Calculated properties

| Crystal | Case | Method | Remark | Surface reaction energy ΔE, each adsorbate in its own cell [eV] |
|---|---|---|---|---|
| cyclo[CH(O)CHCHCHCH]* → cyclo[CCHCH(O)CHCH]* + H* on Ir(100) | - | r²SCAN+rVV10//rev-vdW-DF2 | not checked against measurements | 0.24 |
| dissociation of adsorbed SiCl4 into adsorbed SiCl3 and Cl on Rh(100) | - | rev-vdW-DF2 | not checked against measurements | -2.20 |
| reaction CH3Br* → CH3* + Br* on Si-terminated ZrSi2(021) (axes c < a < b) | - | optB88-vdW//rev-vdW-DF2 | not checked against measurements | -2.29 |
| reaction HiPr-amd* → iPr-amd* + H* on Al/Cu-terminated η2-CuAl(001) (axes b < c < a) | HiPr-amd: N,N'-diisopropylacetamidine, iPr-amd: N,N'-diisopropylacetamidinate | r²SCAN+rVV10//rev-vdW-DF2 | not checked against measurements | -0.45 |